Calculated properties

Ga9Ag2Mg3 (#12), (100) surface, slab thickness = 12.0 Å by N12 (remark: doubtful) → density of states within about 0.2 eV of the Fermi level 0.353 states/eV per atom
Fe2Y3Ge7 (#10), point defect V_Fe⁰, 24-atom supercell by DFT-r2SCAN → density of states within about 0.4 eV of the Fermi level 0.544 states/eV per atom
CuAgBa2 (#2), point defect V_Ag⁰, 32-atom supercell by DFT-r2SCAN → density of states within about 0.4 eV of the Fermi level 0.750 states/eV per atom
ordered Na0.75Li0.25I (#65), point defect Cd_Na (site 2 of 2), 1 of 12 replaced by DFT-HSE06 → calculated widest gap near the Fermi level 2.436 eV, calculated gap between filled and empty levels 0.708 eV, net spin moment of the cell 1 μB, largest spin moment on one atom 0.501 μB
Al2Co3Mo3 (#155), (10-10) surface, slab thickness = 4.0 Å by HSE12s → density of states within about 0.2 eV of the Fermi level 0.664 states/eV per atom
ZnAuCa4 (#123), point defect V_Au⁰, vs. pure elements, 24 atoms/cell by TM (remark: doubtful: it includes the strain energy of another functional's geometry) → formation energy 1.6 eV
YPtAs (P63/mmc) by rev-vdW-DF2 → density of states within about 0.4 eV of the Fermi level 0.282 states/eV per atom
GaNiCoHf (#216), (110) surface, slab thickness = 6.3 Å by DFT-r2SCAN → calculated band gap 0.0 eV